DFT results

Q: What does DFT (r2SCAN) give for an In atom (bonded to 5 O and 1 H; to 6 O without the defect; 2.32 Å from the defect) at an O vacancy holding one H (charge +1; as H on metal; the missing O was bonded to 2 In and 1 Ga; nearest metals Ga at 2.0 Å, In at 2.3 Å, In at 2.7 Å, Zn at 3.7 Å and Ga at 3.8 Å) in amorphous In-Ga-Zn oxide (In:Ga:Zn = 10:1:1) (remark: such values missed their lab check, which had only other elements; a learned potential made the glass)?
A: The ¹¹⁵In NMR quadrupolar coupling parameter C_Q is 339 MHz and the EFG asymmetry parameter η is 0.21.

Q: What does rev-vdW-DF2 give for Si3H8* → SiH3SiH2SiH2* + H* on the Si-terminated NbSi2(10-12) surface with 7.8 CH3/nm² preadsorbed (A = 1.53 nm²) (remark: this method missed its lab check on clean surfaces' barriers; the surface itself rearranges; may include a further rebuilding of the surface; getting through the layer probably has a higher barrier; it binds differently on the clean surface; the top lies below the separated reactants or products)?
A: The change in transition-state energy from the clean surface, with both energies relative to the gas is 1.07 eV.

Q: What does harmonic transition-state theory on optB88-vdW//rev-vdW-DF2 give for the reaction Ru(PhEt)(chd)* → Ru(chd)* + PhEt* on Ru(0001) precovered with 7.5 O per nm² (1.59 nm² cell, PhEt: ethylbenzene, chd: 1,3-cyclohexadiene) (remark: the same calculation in rev-vdW-DF2 missed its lab check on clean surfaces' barriers; any barrier to entering the layer is left out; may be too fast, as any rise to the separated fragments isn't counted)?
A: The log10(s_r) at 300 °C, with s_r the reactive sticking coefficient without blocking by the layer is -2.3.

Task: estimate the DD-r²SCAN result for a vacancy of P in zinc-blende GaP (F-43m) (net spin 0 μB at charge -1 and 1 μB at charge -2) (remark: one charge is never the lowest (negative U); such values missed their lab check).
Answer: emission FWHM at 0 K for hole capture in charge state -2 0.18 eV

Q: What does HSE06 (relaxed in HSE06) + transition-state theory with r²SCAN prefactors give for interstitial H in amorphous SnO2 (156-atom sample no. 3) (remark: a learned potential made the glass; the activation energy is too high, to judge by measurements on In-Ga-Zn oxides)?
A: The Arrhenius E_a of defect diffusivity D, charge +1, 100–400 °C is 1.09 eV and the base-10 logarithm of the diffusivity prefactor D_0 in cm²/s in the +1 charge state, 100–400 °C is -2.5.

Task: estimate the PBEsol ΔSCF on HSE06 geometries result for an N atom (bonded to 4 Ga at 1.87 to 1.98 Å; 2.0 Å from the defect's centre; 1.6 Å into the GaN from the interface at the Ga face (0001) of GaN) at a Ga dangling bond (backed by three N) (charge 0; spin moment 1 μB; 0.7 Å into the GaN from the interface at the Ga face (0001) of GaN) in a stack of SiO2/GaN (polar faces) (remark: atoms' shifts narrowly missed their lab check; one small model of the interface).
Answer: initial-state (IS) core-level shift ΔE_IS of N 1s, with the mean binding energy inside the defect-free GaN taken as zero -0.56 eV and final-state shift ΔE_fin(N 1s) relative to the defect-free GaN interior mean 0.03 eV

Q: What does RPBE on r²SCAN geometries give for Os diffusion by exchange with a vacancy in HfN (Fm-3m) (on the Hf sublattice, in a pair with one Hf vacancy) (remark: not checked against measurements; activation energies built on it missed their lab check)?
A: The 3D migration barrier is 2.26 eV and the E_saddle,max (solute hops) − E_min (solute–vacancy pair) is 2.26 eV.

Task: estimate the HSE06 on r²SCAN geometries result for an O atom (neighbours Ga at 1.87 Å (which has 4 O), Ga at 1.88 Å (5 O), Ga at 1.99 Å (4 O); 2.6 Å from the defect) at an O vacancy holding one H (charge 0; as H on metal; the missing O was bonded to 3 Ga; nearest metals Ga at 1.5 Å, Ga at 1.7 Å, Ga at 2.7 Å, Ga at 2.8 Å and Ga at 3.4 Å) in amorphous Ga2O3 (remark: a learned potential made the glass; this form is never the stable one in HSE06).
Answer: local s spin magnetization inside the PAW sphere 0.008 electrons and p-projected spin density integrated over the atomic PAW sphere 0.037 electrons

Q: What does hybrid DFT (HSE06) give for C substituting for O in ordered Mg0.5Zn0.5O (Pmc2_1) (ordered alloy, 2a site coordinated by 2 Mg and 2 Zn at an average distance of 1.98 Å, chemical potentials set to those of the pure elements) (remark: not checked against measurements)?
A: The E_f(q = -1, E_F = E_VBM) is 11.70 eV.

Q: What does rev-vdW-DF2 give for the band of the symmetric Ge-F stretch of F bonded to two Ge (6 modes per cell) on fluorinated rutile GeO2(110), with 5.6 terminal F and 5.6 bridging F per nm² (1.1 nm² cell) (remark: not checked against measurements)?
A: The infrared intensity per cell for polarization perpendicular to the surface is 61 km/mol.

Q: What does HSE06 on r²SCAN geometries give for an O atom (neighbours Zn at 2.03 Å (which has 5 O), In at 2.08 Å (6 O), Zn at 2.08 Å (4 O), In at 2.10 Å (4 O); 3.17 Å from the defect) at an O vacancy holding one H (charge -1; as H on metal; the missing O was bonded to 1 In, 1 Ga and 1 Zn; nearest metals Ga at 1.5 Å, In at 1.9 Å, Zn at 2.4 Å, Ga at 3.4 Å and Ga at 3.6 Å) in a-InGaZnO (In:Ga:Zn = 2:1:1) (remark: such values missed their lab check; a learned potential made the glass; it may ionize in a larger cell; metals trap two of the electrons, and in HSE06 such forms are almost never as stable as charge +1; the sign means little, as η is near 1)?
A: The C_Q(¹⁷O) is -2.64 MHz and the EFG asymmetry parameter η is 0.91.

Q: What does hybrid DFT (HSE06) give for Au substituting for As in As2Se3 (C2/m) (4i lattice site, nearest-neighbour shell of 3 Se atoms, mean separation 2.47 Å) (remark: a lower state may be missing; spin-orbit coupling matters here, and is left out; less sure for a partly filled d or f shell; this method missed its lab check)?
A: The transition level ε(2−/0) measured from the VBM is 0.37 eV and the transition level ε(2−/0) measured down from the CBM is 0.65 eV.